Formula; System; Theory; Remark; V_Si migration barrier along [001] [eV]
Si self-diffusion along the Σ5 (310)[001] symmetric tilt grain boundary in diamond-cubic Si; net charge 0 e; DFT (PBEsol); "not checked against measurements; not relaxed in its magnetic state; a lower path may exist"; 1.71